Calculated properties

Calculations on a regular O atom near the interface of amorphous SiO2 on rutile SnO2(101) (0.8 Å into the amorphous SiO2 from interface 1, total charge +1, reaction: O-H → H on another O, sought towards the channel's middle) with DFT (r2SCAN) (remark: one path at one site in one model; a route with other bond changes is lower; not checked against measurements) yield an Ea,fwd of 1.66 eV and a reverse energy barrier of 0.93 eV. With LC-ωPBE, we obtain for a vacant O site near the interface of SiO2 on the (001) surface of Si0.5Ge0.5 strained to Si (5.7 Å into the amorphous SiO2 from interface 1, total charge 0, reaction: Si-Si + a free H atom → Si• + H-Si, or a bridge of H) (remark: one path at one site in one model; not checked against measurements) an Ea,fwd of 0.05 eV, a reverse energy barrier of 2.33 eV and a reaction energy ΔEr (EFS − EIS) of -2.28 eV. With HISS, we obtain for oxygen vacancy near the SiO2/Ge(001) interface (0.5 Å into the amorphous SiO2 from interface 1, total charge +1, reaction: Si-H-Ge → Si-Ge + H on a nearby anion) (remark: one path at one site in one model; not checked against measurements) an Ea,fwd of 1.91 eV. Calculations on near-interface O vacancy in HfO2/GaN(0001) (3.0 Å into the amorphous HfO2 from interface 1, the Ga face, (0001), of GaN against HfO2, total charge +1, reaction: H in the O vacancy → the vacancy + H on a nearby anion) with HISS (remark: one path at one site in one model; not checked against measurements) yield an Ea,fwd of 3.18 eV. Calculations on an intact Al–O bond near the interface of non-crystalline Al2O3 on a monolayer of MoS2 (2.1 Å into the amorphous Al2O3 from interface 1, total charge 0, reaction: among the atoms of Al-O + HF, a step that breaks Al-O, Al-O, Al-O and O-H and forms Al-O, Al-O and O-H) with r2SCAN+rVV10 (remark: one path at one site in one model; a more direct path may be much lower; may include a change elsewhere in the stack; not checked against measurements) yield an Ea,fwd of 0.47 eV and a reverse energy barrier of 0.77 eV. Calculations on an O vacancy near the interface of orthorhombic Hf0.5Zr0.5O2(100) on amorphous SiO2 (0.6 Å into the amorphous SiO2 from interface 1, total charge +2, reaction: H in the O vacancy + H on a nearby anion → the vacancy + H2) with DFT (r2SCAN) (remark: one path at one site in one model; more than one step, with one saddle converged; not checked against measurements) yield an Ea,fwd of 2.18 eV. Calculations on a Si dangling bond (backed by two Si and one O) near the interface of SiO2 on Si(001) (model 3) (0.7 Å into the Si from interface 2, total charge -1, reaction: Si-H + H in a bond of the channel → bare Si + H2) with hybrid DFT (HSE06) (remark: one path at one site in one model; the bonds that change differ from those named; more than one step, with one saddle converged; this method missed its lab check) yield an Ea,fwd of 1.06 eV. With r2SCAN+rVV10, we obtain for an O vacancy near the interface of amorphous ZrO2 on amorphous Al2O3 (5.2 Å into the amorphous Al2O3 from interface 1, total charge 0, reaction: the O vacancy + H2 → 2 H on its cations) (remark: one path at one site in one model; not checked against measurements) an Ea,fwd of 0.52 eV, a reverse energy barrier of 2.04 eV and a reaction energy ΔEr (EFS − EIS) of -1.52 eV. With DFT (r2SCAN), we obtain for a pristine Zn-O bond near the interface of non-crystalline Al2O3 on ZnO(11-20) (0.1 Å into the ZnO from interface 1, total charge 0, reaction: Zn-O + H2 → Zn-H + H-O) (remark: one path at one site in one model; the reactants have a lower arrangement; not checked against measurements) an Ea,fwd of 0.15 eV and a reaction energy ΔEr (EFS − EIS) of -0.25 eV. Calculations on a dangling bond on an N atom bonded to three Ga, near the Al2O3–GaN(0001) interface (1.0 Å into the GaN from interface 2, the N face, (000-1), of GaN against Al2O3, total charge 0, reaction: N-H + H′2 → N-H′ + HH′) with HISS (remark: one path at one site in one model; not checked against measurements) yield an Ea,fwd of 3.42 eV, a reverse energy barrier of 3.43 eV and a reaction energy ΔEr (EFS − EIS) of 0.00 eV. With HISS, we obtain for oxygen vacancy near the HfO2/Si(001) interface (1.0 Å into the amorphous HfO2 from interface 2, the lower (001) face of Si against HfO2, total charge 0, reaction: the O vacancy + H2 → 2 H on its cations) (remark: one path at one site in one model; the H2 is bound to the site; may include a change elsewhere in the stack; not checked against measurements) an Ea,fwd of 0.11 eV, a reverse energy barrier of 1.51 eV and a reaction energy ΔEr (EFS − EIS) of -1.40 eV. With HISS, we obtain for three-coordinated Ge defect (2 × Ge, 1 × O neighbors) near the interface of Ge(001) with Al2O3 (0.3 Å into the Ge from interface 2, the lower (001) face of Ge against Al2O3, total charge 0, reaction: Ge-H → H in one of that atom's back bonds) (remark: one path at one site in one model; the bonds that change differ from those named; not checked against measurements) an Ea,fwd of 1.34 eV. Calculations on an unsaturated bond on a Ga atom bonded to three N atoms, close to the interface of SiO2 on the polar faces of Al0.25Ga0.75N (0.6 Å into the Al0.25Ga0.75N from interface 1, the metal face, (0001), of Al0.25Ga0.75N against SiO2, total charge 0, reaction: among the atoms of Ga-H + H′2, a step that breaks Ga-H and H-H and forms Ga-O and H-H) with hybrid DFT (HSE06) (remark: one path at one site in one model; a more direct path may be much lower; the H2 is bound to the site; not checked against measurements) yield an Ea,fwd of 0.64 eV. Calculations on a Ge dangling bond (backed by three O) near the interface of GeO2 on Ge(001) (3.7 Å into the amorphous GeO2 from interface 2, total charge 0, reaction: Ge-Cl + H2O → Ge-OH + HCl) with RPBE (remark: one path at one site in one model; an end point may not be fully relaxed; not checked against measurements) yield an Ea,fwd of 0.57 eV, a reverse energy barrier of 1.20 eV and a reaction energy ΔEr (EFS − EIS) of -0.64 eV. Calculations on an O vacancy near the amorphous Al2O3/β-Ga2O3(-201) interface (6.0 Å into the β-Ga2O3 from interface 1, total charge +2, reaction: H in the O vacancy + H on a nearby anion → the vacancy + H2) with hybrid DFT (HSE06) (remark: one path at one site in one model; not checked against measurements) yield an Ea,fwd of 1.16 eV, a reverse energy barrier of 0.56 eV and a reaction energy ΔEr (EFS − EIS) of 0.60 eV. With hybrid DFT (HSE06), we obtain for an O vacancy near the interface of orthorhombic HfO2(100) on amorphous SiO2 (5.8 Å into the orthorhombic HfO2 from interface 1, total charge +1, reaction: H in the O vacancy → the vacancy + H on a nearby anion) (remark: one path at one site in one model; not checked against measurements) an Ea,fwd of 2.87 eV, a reverse energy barrier of 0.08 eV and a reaction energy ΔEr (EFS − EIS) of 2.79 eV. With HISS, we obtain for a Si dangling bond (backed by one Ge, one O and one Si) near the interface of HfO2/SiO2 on Si0.5Ge0.5(001) strained to Si (0.7 Å into the Si0.5Ge0.5 from interface 1, the upper (001) face of Si0.5Ge0.5 against SiO2, total charge 0, reaction: among the atoms of Si• + H2S, a step that breaks Ge-Si, Hf-S and S-H and forms Si-H and Si-S) (remark: one path at one site in one model; a more direct path may be much lower; not checked against measurements) an Ea,fwd of 2.01 eV and a reverse energy barrier of 1.81 eV. Calculations on an O vacancy near the interface between amorphous HfO2 and monolayer MoS2, HfO2 on top (6.1 Å into the amorphous HfO2 from interface 1, total charge +2, reaction: H in the O vacancy + H on a nearby anion → the vacancy + H2) with HISS (remark: one path at one site in one model; the reactants have a lower arrangement; not checked against measurements) yield an Ea,fwd of 0.47 eV. Calculations on three-N-backbonded Si dangling bond near the interface of SiO2 on Si3N4 (6.8 Å into the amorphous Si3N4 from interface 1, total charge 0, reaction: Si-H → bare Si + H on a nearby anion) with HISS (remark: one path at one site in one model; not checked against measurements) yield an Ea,fwd of 2.83 eV, a reverse energy barrier of 0.79 eV and a reaction energy ΔEr (EFS − EIS) of 2.04 eV. With LC-ωPBE, we obtain for a silicon dangling bond back-bonded to three carbon atoms near the interface of SiO2 on the polar basal faces of 4H-SiC (model #3) (0.6 Å into the 4H-SiC from interface 1, the Si face, (0001), of 4H-SiC against SiO2, total charge 0, reaction: Si• + HF → Si-F + H) (remark: one path at one site in one model; the released atom ends up bonded, not free; not checked against measurements) an Ea,fwd of 1.13 eV, a reverse energy barrier of 4.09 eV and a reaction energy ΔEr (EFS − EIS) of -2.96 eV. With hybrid DFT (HSE06), we obtain for a normal Si-O bond close to the Si(001)/HfSiO4 interface (0.1 Å into the Si from interface 1, the upper (001) face of Si against HfSiO4, total charge 0, reaction: Si-O + H2 → Si-H + H-O) (remark: one path at one site in one model; not checked against measurements) an Ea,fwd of 2.07 eV, a reverse energy barrier of 1.09 eV and a reaction energy ΔEr (EFS − EIS) of 0.98 eV.